Simulation summary

When CuCdGe2As4 (I-4, no. 82) is calculated with r2SCAN+D3(BJ) (remark: doubtful: the average over energy may be far from the value at the Fermi level itself, and can even change the other way), the DOS near E_F (about ±0.2 eV) is 0.463 states/eV per atom. When Ag2HgPbSe4 (Pmn21) is calculated with SevenNet-0 (machine-learned potential), the Hill shear modulus is 6.19 GPa, the modulus of elasticity (Hill average) is 17.69 GPa, the VRH Poisson's ratio is 0.428, the polycrystalline longitudinal sound velocity is 2.766 km s⁻¹, the v_t (polycrystal) is 0.979 km s⁻¹ and the Debye temperature from elastic constants is 106.4 K. We ran HSE06 hybrid DFT on MgGeAs2 (I-42d) (+1.2% biaxial strain in the (100) plane) and found that its calculated E_gap is 1.48 eV. When Sc3Ti3FeBiSb (P-62m, no. 189) is calculated with r2SCAN meta-GGA, the ΔH_f is -0.49 eV/atom. When Y2PdZnO6 (R-3) is calculated with MACE-MPA-0 (machine-learned potential), the elastic tensor component C44 is 31.85 GPa, the VRH Poisson's ratio is 0.328, the polycrystalline longitudinal sound velocity is 5.019 km s⁻¹, the v_t (polycrystal) is 2.542 km s⁻¹ and the Debye temperature from elastic constants is 367.0 K. We ran HSE06 hybrid DFT on Cs2NaFeClF5 (I4mm) and found that its magnetic moment per atom is 0.50 μB per atom. When Sc8Cd3Ag (C2/m) (+2.25% shear strain between [010] and [100]) is calculated with mBEEF, the calculated E_gap is 0.00 eV. When Mg3Pb3Se5Te (P3m1, no. 156) is calculated with r2SCAN meta-GGA, the electron effective mass m* is 0.81 m0. We ran DFT (PBEsol) on CoPt2Ni5 intermetallic (I4/mmm, no. 139) and found that its ΔH_f is -0.01 eV/atom. We ran DFT-LDA on Cr3Co intermetallic (Pm-3n, no. 223) (-0.8% [001] uniaxial strain) (remark: doubtful) and found that its volume is 10.5 Å³ per atom. When Na4Ag2I5Cl (C2/m) is calculated with r2SCAN meta-GGA, the volume is 30.4 Å³ per atom. When Ti3Co2Cu2 intermetallic (I4/mmm, no. 139) (pressure: 3 GPa) is calculated with MACE-MPA-0 (machine-learned potential), the volume is 13.5 Å³ per atom. When Mg2SiSe4 (P-3m1, no. 164) is calculated with AM05, the ΔH_f is -0.87 eV/atom. We ran rev-vdW-DF2 on AlAsSiS (P3m1) (remark: without LO-TO splitting) and found that its highest optical phonon frequency at Γ is 494 cm⁻¹. When InAlS2Se (Cmc2_1, no. 36) is calculated with rev-vdW-DF2, the volume is 23.5 Å³ per atom. We ran r2SCAN meta-GGA on the calcium bismuth iodide Ca2BiI (Imma, no. 74) and found that its electron effective mass m* is 0.36 m0. We ran r2SCAN meta-GGA on the zirconium tantalum germanide Zr3TaGe2 (P-3m1, no. 164) and found that its DOS near E_F (about ±0.2 eV) is 0.524 states/eV per atom. When Ni6SiC2F6 (P-31m, no. 162) is calculated with rev-vdW-DF2, the ΔH_f is -0.78 eV/atom. We ran AM05 on Pt3CuAl4 intermetallic (Pmmm, no. 47) and found that its ΔH_f is -0.78 eV/atom. When Cr3Si-type Nb3Al is calculated with HISS, the volume is 17.2 Å³ per atom. When RhMgIn3 intermetallic (Pm-3m, no. 221) is calculated with DFT (PBEsol), the VRH Poisson's ratio is 0.379. We ran evGW0@PBEsol on BaCaGeS4 (P2_1/m, no. 11) and found that its calculated E_gap is 4.09 eV. We ran DD-r2SCANH on C6H8As2 (P2_1/c, no. 14) and found that its calculated E_gap is 2.60 eV. We ran HSE06 hybrid DFT on Al6SbAs5 (R3, no. 146) and found that its elastic tensor component C33 is 151.5 GPa, its elastic tensor component C44 is 33.84 GPa, its VRH Poisson's ratio is 0.260, its theoretical Vickers hardness (H_v, empirical model) is 6.209 GPa, its polycrystalline longitudinal sound velocity is 5.762 km s⁻¹ and its v_t (polycrystal) is 3.281 km s⁻¹. When the francium gold bromide Fr4AuBr3 (Cmmm, no. 65) is calculated with PET-MAD-S 1.6+D3(BJ) (machine-learned potential) (remark: doubtful: it relaxed to a cell whose proportions differ from the given one's by over 8%), the ΔH_f is -1.57 eV/atom. When the titanium tantalum niobium sulfide TiTa2NbS8 (P2/m, no. 10) (applied [100]–[001] shear of +1.8%) is calculated with optB88-vdW, the DOS near E_F (about ±0.4 eV) is 0.496 states/eV per atom. We ran DD-RSH-CAM on Ca2ZnSeO6 (R-3, no. 148) and found that its calculated min. direct gap is 4.459 eV. When the molybdenum boride MoB (I4_1/amd, no. 141) is calculated with mBEEF, the DOS near E_F (about ±0.2 eV) is 0.307 states/eV per atom. We ran SevenNet-l3i5 (machine-learned potential) on CrPt2Cu intermetallic (P4/mmm, no. 123) and found that its Debye temperature from elastic constants is 297.1 K. We ran SevenNet-l3i5 (machine-learned potential) on the scandium vanadium tantalum oxide ScVTa2O8 (P2, no. 3) and found that its volume is 11.7 Å³ per atom. When Rb3KIn4Bi4H4 (R3m) is calculated with mBEEF (remark: doubtful: it includes the strain energy of another functional's geometry), the ΔH_f is -0.30 eV/atom. We ran HSE06 hybrid DFT on the lanthanum cobalt germanide LaCoGe (P4/nmm, no. 129) (FM) (remark: doubtful: it includes the strain energy of another functional's geometry) and found that its ΔH_f is -0.63 eV/atom.